DFT results

[Sb(C4H4O6)(OH)4]⁻ in aqueous solution, octahedral, singlet, ligand bound by 1 alcohol O and 1 carboxyl O, protonated at alcohol O and carboxyl O; ligand, in any protonation state: L-tartrate
functional: B3LYP-D4/C-PCM with no outer waters
d(Sb–O, ligand alcohol): 2.012 Å
Sb–O(carboxyl) bond length: 2.121 Å
shortest Sb–O(hydroxide) distance: 1.984 Å
longest Sb–O(hydroxide) bond length: 2.022 Å